Calculated properties

NiSi2Sb (P21/m, #11) | r²SCAN+rVV10 | ρ 5.58 g/cm³ | energy relative to competing phases 45 meV atom⁻¹ | cohesive energy per atom 4.56 eV/atom | total DOS at the Fermi energy 0.25 per eV per atom